Simulation summary

- rhombohedral Mn2Al2HfON4 (R-3m): r²SCAN net magnetic moment μ 0.00 μ_B/atom
- monoclinic AgOCN (P21/m): rev-vdW-DF2 net magnetic moment μ 0.00 μ_B/atom
- Li2BeGeS4 (C2221): r²SCAN net magnetic moment μ 0.00 μ_B/atom
- trigonal HgB2S2 (P-3m1): r²SCAN net magnetic moment μ 0.00 μ_B/atom